DFT results

Mg3BN3 (space group P4/mmm); OFR2; electron effective mass m*: 0.25 mₑ